Simulation summary

formula & symmetry & case & method & remark & avg. phonon-defect scattering rate (ΔIFC only, f = 0.5 THz) [ns⁻¹] & avg. phonon-defect scattering rate (ΔIFC only, f = 1 THz) [ns⁻¹] & avg. phonon-defect scattering rate (ΔIFC only, f = 1.5 THz) [ns⁻¹] & avg. phonon-defect scattering rate (ΔIFC only, f = 2 THz) [ns⁻¹] & avg. phonon-defect scattering rate (ΔIFC only, f = 3 THz) [ns⁻¹] & avg. phonon-defect scattering rate (ΔIFC only, f = 4 THz) [ns⁻¹] \\
\hline
bixbyite In2O3 & Ia-3 & interstitial N, charge +3, no free-carrier scattering, 1e20 defects/cm³ & HSE06 (partly with r2SCAN force constants) + T-matrix and Boltzmann transport & the same calculation in r2SCAN missed its lab check on dopants that give free carriers; the defect's scattering is probably a little low; rough, as an atom is too loosely held to be harmonic & 0.15 & 2.3 & 12 & 43 & 120 & 110 \\
diamond-cubic Ge & - & Pt_i, neutral, defect concentration 1 × 10²⁰ cm⁻³ & PBEsol (partly with r2SCAN force constants) + T-matrix and Boltzmann transport & the same calculation in r2SCAN missed its lab check; from a small supercell, whose images affect the defect strongly; the host's gap nearly or wholly closes in this functional; rough, as an atom is too loosely held to be harmonic; sensitive to a small gap between the defect's levels & 0.054 & 53 & 15 & 92 & 91 & 72 \\